First-principles data

1. B4PAsSb2 in I-42m, #121, neutral boron-site vacancy, supercell size: 32 atoms: MS0 (remark: doubtful: the moment doesn't fit the electron count, so bands are partly filled on this k-mesh) net spin moment of the cell 0.725 μB, largest spin moment on one atom 0.068 μB
2. ordered Cd0.5Hg0.5S in R-3m, #166, gold on the mercury site, 1 out of 7: SCAN+rVV10 (remark: doubtful) net spin moment of the cell 0.334 μB, largest spin moment on one atom 0.042 μB
3. potassium silver aluminum fluoride KAg2AlF6 in R-3, #148, calcium on the potassium site, 1 out of 4: r2SCAN meta-GGA (remark: doubtful) net spin moment of the cell 0.390 μB, largest spin moment on one atom 0.016 μB
4. cesium silver cadmium telluride CsAgCdTe2 in I-4m2, #119, bismuth on the tellurium site, x_Bi = 10%: vdW-DF-C09 net spin moment of the cell 0.969 μB, largest spin moment on one atom 0.346 μB
5. zinc molybdenum oxide Zn3Mo2O9 in P2_1/m, #11, lead on the molybdenum site (site 2 of 2), 1 out of 4: DFT-LDA (remark: doubtful: the moment doesn't fit the electron count, so bands are partly filled on this k-mesh) net spin moment of the cell 1.136 μB, largest spin moment on one atom 0.540 μB
6. Ca3CuRhO6 in C2/c, neutral Li interstitial, 44-atom cell: r2SCAN meta-GGA (remark: doubtful: the cells may be in different spin or electronic states, so their differences needn't come from the stated change) net spin moment of the cell 6.986 μB, largest spin moment on one atom 0.604 μB
7. monoclinic Ga2S3 in Cc, #9, mercury on the gallium site (site 1 of 2), 1 out of 16: BEEF-vdW net spin moment of the cell 0.981 μB, largest spin moment on one atom 0.279 μB
8. Ga5Al2P3Sb4 in Cm, Ge substituting for Ga (site 3 of 5), 1 in 15: GGA-PBEsol (remark: doubtful) net spin moment of the cell 0.263 μB, largest spin moment on one atom 0.030 μB
9. VNi2PO7 in Cm, #8, neutral nickel-site vacancy, supercell size: 33 atoms: r²SCAN+rVV10 net spin moment of the cell 8 μB, largest spin moment on one atom 1.683 μB
10. Bi2Sb2S3Se3, neutral S-on-Bi antisite (3-fold site) in a sheet, 30-atom cell: EV93 net spin moment of the cell 1 μB, largest spin moment on one atom 0.253 μB
11. H2MoO3Cl2 in Pmn2_1, #31, niobium on the molybdenum site, 1 out of 4: DFT-LDA net spin moment of the cell 0.995 μB, largest spin moment on one atom 0.464 μB
12. FeRbO6I in P312, #149, neutral native oxygen interstitial, supercell size: 27 atoms: PBE0-1/3 net spin moment of the cell 8 μB, largest spin moment on one atom 1.937 μB
13. CuBC4N4 in P-43m, #215, selenium on the nitrogen site, x_Se = 12.5%: GGA-PBEsol net spin moment of the cell 1 μB, largest spin moment on one atom 0.323 μB
14. barium gadolinium gold selenide BaGdAuSe3 in Cmcm, #63, neutral selenium-site vacancy (next to 2 Au, 2 Ba and 2 Gd), supercell size: 36 atoms: r2SCAN meta-GGA net spin moment of the cell 42 μB, largest spin moment on one atom 7.021 μB
15. anatase TiO2, phosphorus on the titanium site, 1 out of 10: r²SCAN+rVV10 (remark: doubtful) net spin moment of the cell 0.179 μB, largest spin moment on one atom 0.039 μB
16. Mg4STe3 in Pmn21, Au substituting for Mg (site 3 of 3), 1 in 16: r²SCAN+D3(BJ)-ATM net spin moment of the cell 1 μB, largest spin moment on one atom 0.238 μB
17. AgBC4N4 in P-43m, Ni substituting for N, 1 in 16: rev-vdW-DF2+U net spin moment of the cell 1 μB, largest spin moment on one atom 0.651 μB
18. Fe2Pd3Ni3 intermetallic in Pmmm, #47, neutral palladium-on-iron antisite, supercell size: 32 atoms: HSE06 hybrid DFT net spin moment of the cell 39.18 μB, largest spin moment on one atom 3.674 μB
19. lanthanum nickel zinc oxide La2NiZnO6 in C2/m, #12, neutral interstitial hydrogen atom, supercell size: 40 atoms: vdW-DF-C09 net spin moment of the cell 0.999 μB, largest spin moment on one atom 0.552 μB
20. NaMnO4 in P21/c, neutral Na vacancy, 24-atom cell: GGA-PBEsol net spin moment of the cell 1 μB, largest spin moment on one atom 0.206 μB
21. H2InAsO5 in P-1, Si substituting for As, 1 in 4: GGA-PBEsol net spin moment of the cell 1 μB, largest spin moment on one atom 0.440 μB
22. indium sulfide In2S3 in P1, #1, antimony on the sulfur site (site 2 of 3), 1 out of 21: TM net spin moment of the cell 0.998 μB, largest spin moment on one atom 0.182 μB
23. calcium tin oxide CaSn2O3 in Pnma, #62, nitrogen on the oxygen site (site 2 of 2), x_N = 8.33%: vdW-DF2 net spin moment of the cell 1 μB, largest spin moment on one atom 0.325 μB
24. ordered AlP0.25As0.25Sb0.5 in I-4, #82, neutral arsenic-site vacancy, supercell size: 40 atoms: r2SCAN meta-GGA net spin moment of the cell 1 μB, largest spin moment on one atom 0.060 μB
25. silver manganese fluoride Ag2MnF6 in C2/m, #12, oxygen on the fluorine site (site 2 of 2), x_O = 16.7%: r2SCAN meta-GGA net spin moment of the cell 2 μB, largest spin moment on one atom 2.652 μB
26. epsilon-InSe in P-6m2, #187, gold on the selenium site (site 1 of 2), 1 out of 16: r²SCAN+rVV10 (remark: doubtful: the moment doesn't fit the electron count, so bands are partly filled on this k-mesh) net spin moment of the cell 0.778 μB, largest spin moment on one atom 0.087 μB
27. ordered In0.75Al0.25N in Pmm2, #25, neutral aluminum-site vacancy, supercell size: 32 atoms: WC net spin moment of the cell 3 μB, largest spin moment on one atom 0.637 μB
28. GaIn2TeSe2 in P3m1, #156, silicon on the gallium site (next to 1 In and 3 Se), x_Si = 16.7%: PBEsol+D3 (remark: doubtful) net spin moment of the cell 0.249 μB, largest spin moment on one atom 0.035 μB
29. TiRhCuSn intermetallic in F-43m, #216, neutral titanium-on-copper antisite, supercell size: 32 atoms: rev-vdW-DF2 (remark: doubtful: the moment doesn't fit the electron count, so bands are partly filled on this k-mesh) net spin moment of the cell 2.187 μB, largest spin moment on one atom 0.958 μB
30. Ga4Al4PAs7 in R3, Sn substituting for Al (site 2 of 2), 1 in 8: r2SCAN meta-GGA net spin moment of the cell 0.926 μB, largest spin moment on one atom 0.092 μB
31. ThNF in R-3m, #166, tantalum on the thorium site, 1 out of 8: AM05 net spin moment of the cell 0.999 μB, largest spin moment on one atom 0.084 μB
32. AsO2, bromine on the oxygen site (site 1 of 3) in a sheet, 1 out of 16: LAK net spin moment of the cell 1 μB, largest spin moment on one atom 0.411 μB